Within scalar-relativistic r²SCAN, an isolated pair of neutral Cu and Sb atoms (lowest electronic state found) is found to have a highest occupied one-electron energy level at an internuclear separation of 2.2 Å of -5.21 eV.
a pair of neutral Mn and Rb atoms in vacuum (lowest-lying electronic state obtained) was studied in scalar-relativistic r²SCAN, where its highest occupied one-electron energy level at an internuclear separation of 1.2 Å equals -3.72 eV, its highest occupied one-electron energy level at an internuclear separation of 1.3 Å equals -3.32 eV, its highest occupied one-electron energy level at an internuclear separation of 1.4 Å equals -3.65 eV, its highest occupied one-electron energy level at an internuclear separation of 1.5 Å equals -3.08 eV, its highest occupied one-electron energy level at an internuclear separation of 1.6 Å equals -2.93 eV and its highest occupied one-electron energy level at an internuclear separation of 1.8 Å equals -3.03 eV.
a pair of neutral In and Hg atoms in vacuum (lowest-lying electronic state obtained) was studied in scalar-relativistic r²SCAN, where its highest occupied one-electron energy level at an internuclear separation of 1.5 Å equals -4.63 eV, its highest occupied one-electron energy level at an internuclear separation of 1.6 Å equals -4.38 eV, its highest occupied one-electron energy level at an internuclear separation of 1.8 Å equals -4.06 eV, its highest occupied one-electron energy level at an internuclear separation of 2 Å equals -3.84 eV, its highest occupied one-electron energy level at an internuclear separation of 2.2 Å equals -3.67 eV and its highest occupied one-electron energy level at an internuclear separation of 2.4 Å equals -3.53 eV.
Within scalar-relativistic r²SCAN, a pair of neutral Pd and Hf atoms in vacuum (lowest-lying electronic state obtained) is found to have a highest occupied one-electron energy level at an internuclear separation of 1.4 Å of -3.30 eV, a highest occupied one-electron energy level at an internuclear separation of 1.5 Å of -3.32 eV, a highest occupied one-electron energy level at an internuclear separation of 1.6 Å of -3.36 eV, a highest occupied one-electron energy level at an internuclear separation of 1.8 Å of -3.50 eV, a highest occupied one-electron energy level at an internuclear separation of 2 Å of -3.66 eV and a highest occupied one-electron energy level at an internuclear separation of 2.2 Å of -3.75 eV.
a pair of neutral B and La atoms in vacuum (lowest-lying electronic state obtained) was studied in scalar-relativistic r²SCAN, where its highest occupied one-electron energy level at an internuclear separation of 0.15 Å equals -1.58 eV, its highest occupied one-electron energy level at an internuclear separation of 0.2 Å equals -2.67 eV, its highest occupied one-electron energy level at an internuclear separation of 0.25 Å equals -3.21 eV, its highest occupied one-electron energy level at an internuclear separation of 0.3 Å equals -3.21 eV, its highest occupied one-electron energy level at an internuclear separation of 0.35 Å equals -3.25 eV and its highest occupied one-electron energy level at an internuclear separation of 0.4 Å equals -3.24 eV.
Within scalar-relativistic r²SCAN, a pair of neutral Be and P atoms in vacuum (lowest-lying electronic state obtained) is found to have a highest occupied one-electron energy level at an internuclear separation of 0.07 Å of -2.31 eV, a highest occupied one-electron energy level at an internuclear separation of 0.1 Å of -2.29 eV, a highest occupied one-electron energy level at an internuclear separation of 0.125 Å of -2.31 eV, a highest occupied one-electron energy level at an internuclear separation of 0.15 Å of -2.01 eV, a highest occupied one-electron energy level at an internuclear separation of 0.2 Å of -3.28 eV and a highest occupied one-electron energy level at an internuclear separation of 0.25 Å of -9.00 eV.
an isolated pair of neutral As and Cs atoms (lowest electronic state found) was studied in scalar-relativistic r²SCAN, where its highest occupied one-electron energy level at an internuclear separation of 2.2 Å equals -3.82 eV, its highest occupied one-electron energy level at an internuclear separation of 2.4 Å equals -3.67 eV, its highest occupied one-electron energy level at an internuclear separation of 2.6 Å equals -3.25 eV and its highest occupied one-electron energy level at an internuclear separation of 2.8 Å equals -3.00 eV.
Within scalar-relativistic r²SCAN, a pair of neutral Cu and Y atoms in vacuum (lowest-lying electronic state obtained) is found to have a highest occupied one-electron energy level at an internuclear separation of 2 Å of -3.25 eV and a highest occupied one-electron energy level at an internuclear separation of 2.2 Å of -3.54 eV.
a pair of neutral Ne and Mn atoms in vacuum (lowest-lying electronic state obtained) was studied in scalar-relativistic r²SCAN, where its highest occupied one-electron energy level at an internuclear separation of 0.4 Å equals -4.49 eV, its highest occupied one-electron energy level at an internuclear separation of 0.45 Å equals -4.67 eV, its highest occupied one-electron energy level at an internuclear separation of 0.5 Å equals -4.78 eV, its highest occupied one-electron energy level at an internuclear separation of 0.6 Å equals -4.82 eV, its highest occupied one-electron energy level at an internuclear separation of 0.7 Å equals -4.64 eV and its highest occupied one-electron energy level at an internuclear separation of 0.8 Å equals -4.26 eV.
a pair of neutral S and Rb atoms in vacuum (lowest-lying electronic state obtained) was studied in scalar-relativistic r²SCAN, where its highest occupied one-electron energy level at an internuclear separation of 0.2 Å equals -4.88 eV, its highest occupied one-electron energy level at an internuclear separation of 0.25 Å equals -5.76 eV, its highest occupied one-electron energy level at an internuclear separation of 0.3 Å equals -6.27 eV, its highest occupied one-electron energy level at an internuclear separation of 0.35 Å equals -5.09 eV, its highest occupied one-electron energy level at an internuclear separation of 0.4 Å equals -4.11 eV and its highest occupied one-electron energy level at an internuclear separation of 0.45 Å equals -3.34 eV.
a pair of neutral Ca and Ta atoms in vacuum (lowest-lying electronic state obtained) was studied in scalar-relativistic r²SCAN, where its highest occupied one-electron energy level at an internuclear separation of 0.3 Å equals -5.81 eV, its highest occupied one-electron energy level at an internuclear separation of 0.35 Å equals -5.60 eV, its highest occupied one-electron energy level at an internuclear separation of 0.4 Å equals -5.21 eV, its highest occupied one-electron energy level at an internuclear separation of 0.45 Å equals -5.17 eV, its highest occupied one-electron energy level at an internuclear separation of 0.5 Å equals -5.23 eV and its highest occupied one-electron energy level at an internuclear separation of 0.6 Å equals -5.46 eV.
Within scalar-relativistic r²SCAN, a pair of neutral Ir and Pt atoms in vacuum (lowest-lying electronic state obtained) is found to have a highest occupied one-electron energy level at an internuclear separation of 0.45 Å of -3.49 eV, a highest occupied one-electron energy level at an internuclear separation of 0.5 Å of -4.00 eV, a highest occupied one-electron energy level at an internuclear separation of 0.6 Å of -4.65 eV, a highest occupied one-electron energy level at an internuclear separation of 0.7 Å of -4.96 eV, a highest occupied one-electron energy level at an internuclear separation of 0.8 Å of -5.24 eV and a highest occupied one-electron energy level at an internuclear separation of 0.9 Å of -5.30 eV.